First-principles data

Measurements on Cs2NaInF6 (Fm-3m) find a density of 4.87 g/cm³ (K2NaCrF6 type, X-ray density). With HSE, we obtain for Cs2NaInF6 (space group Fm-3m) a calculated min. direct gap of 7.78 eV, a D_calc of 4.76 g/cc and an E_compound − E_competing phases of -32 meV atom⁻¹.

With r2SCAN+rVV10, we obtain for Hg2ZnTe2I2 (space group P1, #1) a magnetic moment of 0.00 μB per atom.

Calculations on MoBeB (space group Cmcm, #63) with r²SCAN yield a magnetic moment of 0.00 μB per atom.

With r²SCAN, we obtain for Ba3PbN (space group P4/mmm) (remark: the magnetic order is undecided) a maximum on-site magnetic moment of 0.32 μB, a μ_0M_s of 0.06 T, a magnitude of the spin polarization at the Fermi level of 71 % and a lowest energy among non-FM spin configurations, referenced to FM of 0.0 meV per magnetic atom.

With HSE, we obtain for K2TiO3 (space group Cmcm, #63) a low-frequency dielectric constant of 14.8.

In experiments on Na3NbO4 (form A, monoclinic, C2/m), the density is 3.84 g/cm³ (X-ray density, Z = 8, X-ray powder diffraction). Calculations on Na3NbO4 (space group R3m) with r²SCAN yield a D_calc of 3.45 g/cc, an E_compound − E_competing phases of 142 meV atom⁻¹ and an atomization energy per atom of 4.92 eV per atom.

Experiment gives K2Si4O9 (triclinic, P-1) a formation enthalpy of -4315.8 kJ/mol (298 K). With r²SCAN, we obtain for K2Si4O9 (space group C2, #5) a formation enthalpy of -2.84 eV per atom.

With PBE+D3, we obtain for SbOF (space group R3) a magnetic moment of 0.00 μB per atom.